{"compound": "layered perovskite MoSr2O4", "space_group": "No. 139", "method": "DFT-PBEsol", "magnetic moment per atom [μB per atom]": 0.00}
{"compound": "τ7-Al3Fe2Si3", "method": "DFT-r2SCAN", "magnetic moment per atom [μB per atom]": 0.00}
{"compound": "V3AsN", "space_group": "No. 63", "method": "DFT-PBEsol", "magnetic moment per atom [μB per atom]": 0.00}
{"compound": "InSc2S4", "space_group": "No. 227", "method": "DFT-r2SCAN", "magnetic moment per atom [μB per atom]": 0.00}
{"compound": "RhSm", "space_group": "No. 221", "method": "DFT-r2SCAN", "remark": "4f moments left out", "magnetic moment per atom [μB per atom]": 0.00}
{"compound": "Al2CS", "space_group": "No. 115", "method": "DFT-r2SCAN", "magnetic moment per atom [μB per atom]": 0.00}
{"compound": "Hf3Sc", "space_group": "No. 194", "method": "DFT-r2SCAN", "magnetic moment per atom [μB per atom]": 0.00}
{"compound": "CuNiPdO4", "space_group": "Imma", "method": "r2SCANh", "magnetic moment per atom [μB per atom]": 0.00}
{"compound": "tetragonal Mo5Si3", "space_group": "No. 140", "method": "DFT-PBEsol", "magnetic moment per atom [μB per atom]": 0.00}
{"compound": "LiFeSnO4", "space_group": "Imma", "method": "DFT-HSE06", "magnetic moment per atom [μB per atom]": 0.00}
{"compound": "TcHf3Sr24O32", "space_group": "No. 221", "method": "DFT-r2SCAN", "remark": "the magnetic order is undecided", "magnetic moment per atom [μB per atom]": 0.05}
{"compound": "SrCrReO6", "space_group": "P312", "method": "DFT-r2SCAN", "magnetic moment per atom [μB per atom]": 0.00}
{"compound": "AlTi16Si31", "space_group": "No. 5", "method": "DFT-r2SCAN", "magnetic moment per atom [μB per atom]": 0.00}
{"compound": "Al3Au2CuEr3", "space_group": "No. 189", "method": "DFT-r2SCAN", "remark": "4f moments left out", "magnetic moment per atom [μB per atom]": 0.00}
{"compound": "In4Se3", "space_group": "Pnnm", "method": "HSEsol", "magnetic moment per atom [μB per atom]": 0.00}
{"compound": "NiGdC2", "space_group": "No. 38", "method": "DFT-r2SCAN", "magnetic moment per atom [μB per atom]": 0.00}
{"compound": "Ca8Mo15SbO32", "space_group": "C2", "method": "r2SCAN+U", "magnetic moment per atom [μB per atom]": 0.05}
{"compound": "Co8MnY3", "space_group": "No. 166", "method": "DFT-r2SCAN", "magnetic moment per atom [μB per atom]": 1.15}
{"compound": "Hf10In3Sb3", "space_group": "P-62m", "method": "DFT-r2SCAN", "magnetic moment per atom [μB per atom]": 0.00}
{"compound": "WCdMg2O6", "space_group": "No. 2", "method": "DFT-HSE06", "magnetic moment per atom [μB per atom]": 0.00}
{"compound": "BiP5", "space_group": "P-1", "method": "r2SCAN+rVV10", "magnetic moment per atom [μB per atom]": 0.00}
{"compound": "Fe7Mn2", "space_group": "No. 164", "method": "DFT-r2SCAN", "magnetic moment per atom [μB per atom]": 2.89}
{"compound": "Nb4CuTe2Se6", "space_group": "No. 12", "method": "DFT-r2SCAN", "magnetic moment per atom [μB per atom]": 0.00}
{"compound": "orthorhombic BeSiN2", "space_group": "Pna21", "method": "DFT-HSE06", "magnetic moment per atom [μB per atom]": 0.00}
{"compound": "Mo2Y2C3", "space_group": "No. 12", "method": "DFT-PBEsol", "magnetic moment per atom [μB per atom]": 0.00}
{"compound": "Bi4CaO9", "space_group": "No. 36", "method": "DFT-r2SCAN", "magnetic moment per atom [μB per atom]": 0.00}
{"compound": "DyTlTe4", "space_group": "No. 125", "method": "r2SCAN+rVV10", "remark": "4f moments left out", "magnetic moment per atom [μB per atom]": 0.00}
{"compound": "CoCu2HoBa2O7", "space_group": "No. 26", "method": "r2SCAN+U", "remark": "4f moments left out", "magnetic moment per atom [μB per atom]": 0.00}
{"compound": "ErIrSn", "space_group": "P-62m", "method": "DFT-r2SCAN", "remark": "4f moments left out", "magnetic moment per atom [μB per atom]": 0.00}
{"compound": "scheelite-type TcAgO4", "space_group": "No. 88", "method": "DFT-HSE06", "magnetic moment per atom [μB per atom]": 0.00}
{"compound": "PdMg7Bi16O48", "space_group": "No. 69", "method": "r2SCANh", "magnetic moment per atom [μB per atom]": 0.00}
{"compound": "HfCa6O8", "space_group": "No. 225", "method": "r2SCAN0", "magnetic moment per atom [μB per atom]": 0.00}